formula & case & functional & remark & result \\
\hline
bilayer of MoSiGeN4 (N-Ge-N-Mo-N-Si-N from the bottom) on WSi2N4 in AbBcBbA BcCaCcB stacking & stacking order: bottom → top, anions: uppercase, in-plane lattices: strained to match & rev-vdW-DF2 & not checked against measurements & interlayer spacing d (between the facing atomic planes) 2.927 Å; change in electrostatic potential from the bottom vacuum to the top vacuum 695.5 mV; rigid-layer shear mode frequency 16.3 cm-1; interlayer breathing mode of rigid layers 28.0 cm-1 \\
ZrS$_{2}$-supported PtSSe layer (Se-Pt-S bottom to top) in AbC AbC registry & stacking order: bottom → top, anions: uppercase, in-plane lattices: strained to match & r2SCAN+rVV10 & not checked against measurements & interlayer spacing d (between the facing atomic planes) 3.012 Å; change in electrostatic potential from the bottom vacuum to the top vacuum -683.6 mV; rigid-layer shear mode frequency 19.5 cm-1; interlayer breathing mode of rigid layers 32.9 cm-1; interlayer charge transfer (electrons moved from the lower to the upper layer) -1.28 ×10¹² cm⁻² \\